DFT (PBEsol) gives YSc3In2P2N4 in C2/m a N–neighbour distance averaged over the 6 closest atoms of 2.399 Å and a P–neighbour distance averaged over the 6 closest atoms of 2.613 Å.